| Crystal | Symmetry | System | Method | Remark | Result |
|---|---|---|---|---|---|
| NbZnPt₂ | P4/mmm, No. 123 | - | PET-OMat-S (machine-learned potential) | without LO-TO splitting | highest optical phonon frequency at Γ 218 cm-1 |
| SrZrSeO₆ | P312, No. 149 | - | MACE-MPA-0 (machine-learned potential) | - | average volume per atom 15 Å^3/atom |
| B₅N₄P | I4̄, No. 82 | - | r2SCAN meta-GGA | - | minimum optical phonon frequency ω_min at the Γ point (imaginary modes negative) 513.2 cm-1; orientation-averaged phonon thermal conductivity at room temperature 173.1 W/(m·K); κL perpendicular to c at room temperature 169.8 W/(m·K); c-axis component of the lattice thermal conductivity tensor at room temperature 179.6 W/(m·K); mean κ_lat of the monoisotopic crystal at room temperature 198.8 W/(m·K) |
| LiScAuGa | F4̄3m, No. 216 | - | PET-OMat-S (machine-learned potential) | - | bulk modulus K 89 GPa |
| Sr₂CaInN | P4/mmm, No. 123 | - | MACE-MPA-0 (machine-learned potential) | - | formation energy per atom -0.5 eV per atom |
| Pt₄Pd₆LiNi | I4/mmm, No. 139 | - | MACE-MPA-0 (machine-learned potential) | - | C44 82.38 GPa; Voigt-Reuss-Hill Poisson ratio ν_VRH 0.344; aggregate compressional wave velocity VP 4.216 km s⁻¹; polycrystalline transverse sound velocity 2.058 km s⁻¹; Debye temperature ΘD from the average sound velocity 280.3 K |
| Ti₂MoRu | Fm3̄m, No. 225 | - | r2SCAN meta-GGA | - | e-ph coupling constant 0.493; electronic mean free path at room temperature 6.314 nm |
| MnHfF₆ | R3̄, No. 148 | - | DFT (PBEsol) | without LO-TO splitting | highest optical phonon frequency at Γ 640 cm-1 |
| Ni6Ge2Si | P-62m | -2% biaxial strain in the (0001) plane | PET-OMat-S (machine-learned potential) | - | average volume per atom 12 Å^3/atom |
| PbHgTeSe | Cm, No. 8 | - | mTASK | - | hole conductivity effective mass (directional harmonic mean) 0.510 m_0 |
| CaZn₇O₈ | P3m1, No. 156 | +2.25% biaxial strain in the (10-10) plane | r2SCAN meta-GGA | - | low-frequency dielectric constant 9 |
| MgBe₂ZnSe₄ | P4̄2m, No. 111 | - | r2SCAN meta-GGA | - | density ρ 4.253 g/cm^3; ⟨dNN⟩ 2.331 Å; a-axis lattice constant 5.435 Å; lattice parameter c 5.599 Å; average distance from the Be site to its 4 nearest neighbors 2.280 Å |